Computed values

| compound | system | functional | remark | result |
|---|---|---|---|---|
| Si substituting for Co at the coincidence interface of B20 CoSi(001) with TiN(001) | substituting for Co 1.0 Å from the interface plane, one antisite atom per 0.77 nm², matched at 4:9 surface cells, rotated by 0°, TiN strained by -2.4% and -2.4% | r2SCAN meta-GGA | not checked against measurements; an idealized interface, with no sites tried inside the TiN; the host has moments that may be an artifact; the interface was relaxed in a higher electronic state | energy of the segregated solute minus that of the solute on a substitutional site in bulk CoSi -1.69 eV |
| Si substituting for Co at the B20 CoSi(001)/O-terminated α-quartz SiO2(0001) coincidence interface | 1 antisite/1.54 nm², 8:7 surface-cell match, twist angle 0°, strain in SiO2 of 2.9% and 1.8% | RPBE | not checked against measurements; an idealized interface, with no sites tried inside the SiO2; the partner has distorted; the host has moments that may be an artifact; the interface was relaxed in a higher electronic state | energy of the solute at its most stable segregation site minus that on a substitutional site in bulk CoSi -3.47 eV |
| S substituting for Co at the coincidence interface of B20 CoSi(001) with Ta-terminated WC-type TaN(0001) | substituting on the most open Co site, one solute atom per 1.54 nm², matched at 8:21 surface cells, rotated by 0°, TaN strained by -0.5% and -1.5% | r2SCAN meta-GGA | not checked against measurements; an idealized interface, with no sites tried inside the TaN; the host has moments that may be an artifact; the interface was relaxed in a higher electronic state; the solute relaxes over 1 Å off that site | energy of the segregated solute minus that of the solute on a substitutional site in bulk CoSi -2.79 eV |
| Cl substituting for Si at the coincidence interface of B20 CoSi(001) with bcc Ta(110) | 1.15 nm² of interface per solute atom, supercell with 6:15 surface cells, rotation angle 1°, in-plane strains in Ta of 2.7% and -3.2% | r2SCAN meta-GGA | not checked against measurements; an idealized interface, with no sites tried inside the Ta; the host has moments that may be an artifact; the interface was relaxed in a higher electronic state | energy of the solute at its most stable segregation site minus that on a substitutional site in bulk CoSi -2.69 eV |